## ZrSi<sub>2</sub>O<sub>6</sub> in C222, -1% [100] uniaxial strain
HSE06@PBE results
computed lowest direct band-gap energy E<sub>dir</sub>: 6.943 eV